r2SCAN gives EuRh$_4$BH$_2$ in Cmmm, no. 65 a shear modulus μ of 55 GPa and a modulus of elasticity of 146 GPa.
r2SCAN predicts that NaBaPdH3 in P63/mmc has a ρ of 4.64 g/cm3, an energy above the convex hull of competing phases of -8 meV atom⁻¹ and an E$_{coh}$ per atom of 2.88 eV per atom.
r2SCAN gives ThGeSe in I4/mmm, no. 139 a net spin moment of 0.0 μ_B/atom.
r2SCAN predicts that KAl$_2$Ge$_2$ in Pnma, no. 62 has an E$_f$ of -0.1 eV per atom.
r2SCAN+rVV10 gives TlHg$_3$O$_2$F$_3$ in Cmc2$_1$, no. 36 an E$_f$ of -1.2 eV per atom.
r2SCAN gives NaGaH$_2$ in Cmcm, no. 63 a calculated smallest direct band-gap energy E$_g$,dir of 1.53 eV.
r2SCAN gives Gd4AsP2 in C2/c a largest site-resolved magnetic moment of 7.07 μ_B, a magnetic polarization J of 0.00 T, a modulus of the electron spin polarization P(E$_F$) of 3 % and a ferromagnetic stabilization energy relative to the lowest competing magnetic order of -21 meV per magnetic atom.
r2SCAN+rVV10 gives Ca$_3$GaP$_3$ in Pnma, no. 62 a ρ of 2.99 g/cm3, an energy above the convex hull of competing phases of -25 meV atom⁻¹ and an E$_{coh}$ per atom of 4.11 eV per atom.